Computed values

## AgZn2AlSe4 (space group #121), silver-on-zinc antisite defect (Ag(Zn))
r²SCAN with HSE06 band edges results
number of unpaired electrons in the 0 charge state: 1
number of unpaired electrons in the -1 charge state: 0.00

## HfTaCr4 (111) (space group #216), Ta-terminated, with Cr beneath and, on the other side, terminated by 3 Cr, with Hf beneath
r²SCAN results
average surface energy of the two slab faces: 3.59 J m⁻²
average isotropic surface stress (positive = tensile): 1.5 N/m